Computed values

With hybrid DFT (HSE06), we obtain for the indium-zirconium pair (InHf–ZrHf) in monoclinic hafnium(IV) oxide (P2$_{1}$/c) (charge +1, spin 1, about C1 symmetry, nucleus: Hf with 7 O at 2.07 to 2.19 Å, 3.71 Å from the atom with the most spin) (remark: the isotropic part lacks core polarization) a hafnium-177 hyperfine interaction tensor eigenvalue closest to zero of -10.5 MHz, a principal component of A(¹⁷⁷Hf) with the second-largest magnitude of -11.4 MHz and a ¹⁷⁷Hf A-tensor eigenvalue of largest magnitude of -11.8 MHz.